Simulation summary

reaction Al(N(CH3)2)2(acac)* → Al(N(CH3)2)(acac)* + N(CH3)2* on Al-terminated RuAl(100), acac: acetylacetonate by r²SCAN+rVV10//rev-vdW-DF2 (remark: the same calculation in rev-vdW-DF2 missed its lab check; the program warned about an electronic state) => energy barrier for the surface reaction from the adsorbed initial state 0.31 eV, transition-state level on the energy profile, with the gas-phase reactant as zero -3.15 eV
methyl-functionalized amorphous SiO₂ (model of SiOCH) with 2.8 Si-CH₃/nm² and 1.4 OH/nm², butanal adsorbed, 1.45 nm² cell by r²SCAN+rVV10 (remark: one patch of a glass that a learned potential made; the slab may have a lower form) => shortest O–H distance between the molecule and the surface (O in the molecule, H in the surface) 1.72 Å, Bader net charge of the adsorbate 0.03 e
diamond cubic Si in Fd-3m, interstitial Fe, charge 0, spin 1, about Td symmetry, nucleus: Si with 4 Si at 2.36 Å, 5.94 Å from the atom with the most spin, mean of 12 alike by DD-PBE0 on HSE06 geometries => net spin within the atom's Voronoi cell 0.001 electrons
e + NbFCl₂ → Cl + NbFCl+ + 2e (dissociative ionization, gas phase) by PBE0-D3(BJ)//ωB97X-D3(BJ) (remark: not checked against measurements) => thermochemical threshold at 0 K 12.49 eV
amorphous HfO2 with 6.7 OH per nm², reaction O-H* + SiMe2(tBu)(NMe2) → O-SiMe2(tBu)* + HNMe2 (SiMe2(tBu)(NMe2) = (tert-butyl)(dimethylamino)dimethylsilane), 1.19 nm² cell, gas at 10 Pa by transition-state theory on r²SCAN+rVV10 (remark: this method missed its lab check on sticking probabilities; one patch of a glass that a learned potential made) => activation energy of the reaction from the adsorbed state, from the local Arrhenius slope at 250 °C 1.38 eV, lg(A/s⁻¹) for the forward reaction of the adsorbed reactant, T = 250 °C 11.0, log10 of the rate constant from the adsorbed state in s⁻¹ at 250 °C -2.3, log10(k_rev/s⁻¹) at 250 °C -4.5, log10 of the reaction probability per impingement at T = 250 °C -11.2
cubic aluminium in Fm-3m, close-packed B-type step (triangular microfacet) on the (111) surface, unreconstructed, one layer high by LDA on rescaled PBEsol geometries (remark: the same calculation in r2SCAN+rVV10 missed its lab check; not converged with the slab's thickness or the k-mesh; not resolved from 1) => ratio of step energies (this one's per length to that of the A step (close-packed, with a square microfacet)) 1.04
CuAu-I ordered InGaAs2 in P-4m2, C on As's site next to interstitial H, In and Ga in alternate (001) planes (the real alloy is mostly random), charge 0, atom: Ga with 1 C at 2.00 Å and 3 As at 2.48 to 2.54 Å, 2.0 Å from the defect by HSE06 ΔSCF on r²SCAN geometries (remark: such values missed their lab check, which had only other elements; one k-point can split like atoms by about 0.3 eV) => change in gallium 2p binding energy from its perfect-crystal value -0.28 eV
Ti-N bond breaking at the oxidized surface of titanium nitride (modeled by the cluster Ti(OH)₃-NHTi(OH)₃) by an aqueous F⁻ etchant, 3 further explicit waters, etchant at 1 mol/L, a path on which the metal first binds the new group by B3LYP-D4/C-PCM (remark: this method missed its lab check; the metal has fewer neighbors than in many solids, so may react far more easily than its film; the metal may hold too few waters; ωB97M-V's barriers on metals are below measured ones; forms with a further bridge, which can be much lower, were left out) => Gibbs free energy increase at 25 °C between the two points that define the ωB97M-V barrier 25.4 kJ mol⁻¹